Computed values

vdW-DF2 run on GaZn2V (space group P4/mmm, no. 123) finished: B0 = 90 GPa